| formula | symmetry | theory | result |
|---|---|---|---|
| monoclinic NaOCN | Cm, #8 | r2SCAN | maximum longitudinal piezoelectric modulus e_max 0.27 C m⁻²; highest electromechanical coupling k² of a plate in the thickness-longitudinal mode 5.1 % |
| trigonal NaVTeO6 | P3, #143 | r2SCAN | maximum longitudinal piezoelectric modulus e_max 0.10 C m⁻²; maximum longitudinal piezoelectric strain coefficient d 2.0 pC/N; maximum longitudinal piezoelectric voltage coefficient 15.3 mV m/N; largest shear piezoelectric strain coefficient in any orientation 9.6 pC/N; hydrostatic piezoelectric charge coefficient 0.4 pC/N; highest electromechanical coupling k² of a plate in the thickness-longitudinal mode 0.1 % |